* LaNiSi2 (Cmcm), (001) face, non-spin-polarized: r2SCAN workfunction 3.73 eV
* Co2GeAs3 (P21): r2SCAN (remark: the magnetic order is undecided) maximum local moment m_max 0.62 μB, net magnetization 0.00 T, absolute value of the spin polarization at EF 0.00 %, energetic preference for ferromagnetism over the lowest-lying alternative ordering -1 meV per magnetic atom
* RbTaTeO6 (P4122): HSE06 computed bandgap energy 3.89 eV
* Zn4As2Se (I-42d), (323) face: r2SCAN+rVV10 surface energy per unit area 0.54 J m⁻²
* MgNi2O4 (I41/amd): r2SCAN+U ρ 4.90 g/cc, signed distance to the hull of all other phases (positive above) 37 meV/atom
* body-centered cubic vanadium, (100) face: r2SCAN surface energy per unit area 2.60 J m⁻²; vs experiment: V (bcc, Im-3m): mean surface energy 2.5 J/m²
* InGeSe3 (P-31m): an optimally tuned hybrid (PBE-based, with a spin-orbit correction) computed direct–fundamental bandgap difference (optimally tuned hybrid functional) 0.33 eV
* BaThO3 (barium thorate) (R3c): r2SCAN+rVV10 signed distance to the hull of all other phases (positive above) 25 meV/atom